crystal; symmetry; system; method; work function [eV]
TlTiTe2; P-3m1; (10-10) surface; r2SCAN; 4.3